Computed values

| Compound | Space group | Theory | Remark | ω_max(Γ) [1/cm] |
|---|---|---|---|---|
| SnLuSbO₆ | P312, No. 149 | PBEsol | without LO-TO splitting | 659 |